DFT results

rVV10 gives rhombohedral Ge<sub>2</sub>Sb<sub>2</sub>Se<sub>5</sub> [R3m, #160] (remark: without LO-TO splitting) a highest Γ-point phonon frequency of 205 1/cm.
SevenNet-0 (machine-learned potential) predicts that orthorhombic TaNbGe [Fmmm, #69] (under uniaxial strain of -2% in the [001] direction) (remark: without LO-TO splitting) has a highest Γ-point phonon frequency of 254 1/cm.
rVV10 predicts that monoclinic SrBi<sub>2</sub>O<sub>4</sub> [C2/m, #12] (under biaxial strain of +1.5% in the (100) plane) (remark: without LO-TO splitting) has a highest Γ-point phonon frequency of 631 1/cm.
PBEsol predicts that tetragonal Hf<sub>2</sub>Pd<sub>3</sub>Ag [P4mm, #99] (remark: without LO-TO splitting) has a highest Γ-point phonon frequency of 188 1/cm.
SevenNet-l3i5 (machine-learned potential) predicts that tetragonal MgLiCuSnS<sub>4</sub> [I-4, #82] (under biaxial strain of +1% in the (001) plane) (remark: without LO-TO splitting) has a highest Γ-point phonon frequency of 353 1/cm.
MACE-MPA-0 (machine-learned potential) gives orthorhombic VW<sub>3</sub>CN<sub>3</sub> [Amm2, #38] (remark: without LO-TO splitting) a highest Γ-point phonon frequency of 570 1/cm.
r²SCAN predicts that orthorhombic SrCaPt<sub>2</sub>Ga [Imm2, #44] (remark: without LO-TO splitting) has a highest Γ-point phonon frequency of 212 1/cm.
PBEsol predicts that tetragonal Co<sub>3</sub>Ge [I4/mmm, #139] (remark: without LO-TO splitting) has a highest Γ-point phonon frequency of 295 1/cm.
r²SCAN predicts that trigonal In<sub>3</sub>Al<sub>3</sub>NP<sub>5</sub> [P3m1, #156] (under uniaxial strain of +1.5% in the [1-100] direction) (remark: without LO-TO splitting) has a highest Γ-point phonon frequency of 522 1/cm.
PET-MAD-S 1.6 (machine-learned potential) gives rutile SnO2 [P42/mnm] (+1.5% biaxial strain in the (100) plane) (remark: without LO-TO splitting) a highest Γ-point phonon frequency of 747 1/cm. In the lab, unstrained SnO2 (rutile, P42/mnm) shows a highest zone-centre phonon of 782 cm⁻¹ (single crystal, B2g).
PBEsol gives cubic MgHfNi<sub>2</sub> [Fm-3m, #225] (remark: without LO-TO splitting) a highest Γ-point phonon frequency of 303 1/cm.
optB88-vdW predicts that orthorhombic GaSBr [Pmn2<sub>1</sub>, #31] (remark: without LO-TO splitting) has a highest Γ-point phonon frequency of 341 1/cm.